Compound, Space group, Theory, Calculated band-gap energy [eV]
BrF5, Pnma, HSE, 5.3
SnHgCs₂Te₄, I4̄2m, G0W0 with spin-orbit coupling, 1.5
ScCa₂AsS₂, I4/mmm, r²SCAN, 0.2
SiB20P20, I-4m2, r²SCAN, 0.3
RhAg₂SiSe₅, I4/mmm, r2SCAN+rVV10, 0.0
MgSi2B12, Cmc21, HSE, 2.6
Al₂₂Mg₇O₄₀, Cm, HSE, 5.6
BaMgTe2, Fdd2, HSE, 2.7